formula; symmetry; system; method; mean outward displacement of first-shell atoms from the defect site [angstrom]; maximum atomic displacement in the host lattice [angstrom]
rhombohedral Sc4AuZnGa2; R-3m; neutral Sc-on-Au antisite (Sc_{Au}), calculated in a cell of 32 atoms; r2SCAN; 0.127; 0.208
trigonal Ga6N2P3As; P3m1; neutral N vacancy defect (Vac_{N}) (site 1 of 2), calculated in a cell of 36 atoms; r2SCAN; 0.071; 0.491
Ta2FeB2; P4/mbm; neutral Ta-on-Fe antisite, 30-atom cell; PBEsol; 0.025; 0.082
rhombohedral BaCu3S3; R-3; neutral S-on-Cu antisite (S_{Cu}), calculated in a cell of 28 atoms; r2SCAN; 0.199; 0.312
Cd8Se5Te3; P3m1; neutral Se vacancy (site 5 of 5), 48-atom cell; r2SCAN; -0.428; 1.020
Cd4Hg3Se3Te4; Cm; neutral Se vacancy (site 2 of 3), 42-atom cell; r2SCAN; -0.069; 1.801
hexagonal ZrTa2NbN4; P-6m2; neutral Nb vacancy defect (Vac_{Nb}), calculated in a cell of 32 atoms; r2SCAN; 0.054; 0.070
CuSnSb; P3m1; neutral Sb vacancy, 27-atom cell; r2SCAN; 0.029; 0.162
hexagonal SrPdSb; P63/mmc; neutral Sr-on-Sb antisite (Sr_{Sb}), calculated in a cell of 24 atoms; r2SCAN; 0.163; 0.207
MgPt3; Cmmm; neutral Mg-on-Pt antisite (next to 2 Mg and 10 Pt), 32-atom cell; r2SCAN; -0.003; 0.085
trigonal In2GaP2As; P-3m1; neutral In vacancy defect (Vac_{In}), calculated in a cell of 24 atoms; PBEsol; -0.062; 0.416
tetragonal LaPtGaN; P4/nmm; neutral Pt vacancy defect (Vac_{Pt}), calculated in a cell of 32 atoms; r2SCAN; -0.060; 0.090